Calculated properties

| Formula | System | Theory | Remark | BE(O 1s) relative to E_vac of the surface prior to adsorption (single-line experimental calibration) [eV] | O 1s core-level shift with respect to the substrate line [eV] |
|---|---|---|---|---|---|
| SiO2(101) (α-cristobalite, single SiOH: 4.9 nm⁻²) | O atom (in C4H12NO3Si; bonded to H and O; donating an H bond to O) of the adsorbed product of the step O-SiH2(NEt2)* + O3 → O-SiH2(NEtCHMe-OOOH)* (earlier: SiH2(NEt2)2 binds at O-H and loses NEt2 as HNEt2), coverage 0.61 per nm² | HSE06 ΔSCF on r2SCAN+rVV10 geometries | its lab check passed, but had no case like this; the product may have lower forms; less sure, as electrons probably drifted into a level that the hole pulls down | 539.61 | 1.66 |
| amorphous Al2O3 with a surface OH density of 7.2 nm⁻² | surface O atom (bonded to 2 Al; 4.9 Å below the adsorbate-free surface's top heavy atom) beside reacted ZrCp(NMe2)3 (turned into C11H24N3Zr (with H from the slab, on O)), coverage 0.45 per nm² | HSE06 ΔSCF on r2SCAN+rVV10 geometries | its lab check passed, but had no case like this; one small patch, and a learned potential made the glass; the surface is metastable, as it has a lower form; other products may be lower | 534.53 | -1.46 |
| hydroxylated monoclinic HfO2(-111), with 2.3 terminal OH and 2.3 bridging OH per nm² | O atom (in C3NiO3; bonded to C; one of 3 alike) of the adsorbed product of the step Ni(CO)4 → Ni(CO)3* + CO, coverage 0.76 per nm² | HSE06 ΔSCF on r2SCAN+rVV10 geometries | its lab check passed, but had no case like this; the product may have lower forms; less sure, as electrons probably drifted into a level that the hole pulls down | 538.78 | 3.58 |